Computed values

We ran ωB97M-V/SMD//B3LYP-D4 on the transition state for aqueous cleavage of the Mo-O bond in the MoO2(OH)-OMoO2OH cluster model of MoO3 by OH⁻ (1 further explicit water, etchant at 1 mol/L, hydrolysis; at this point: Mo-O breaks) and found that its Wiberg bond index (WBI) for the Mo-O bond to the departing group is 0.07, its IAO-derived charge of the molybdenum center is 1.94 e and its IAO partial charge of the leaving oxygen atom is -0.78 e.